Simulation summary

Si: silicon with 2 Sb added and 1 Si removed, in charge state +1, structure 6db6e7 | DFT (r2SCAN) | relative energy (starting structure = 0) 0.01 eV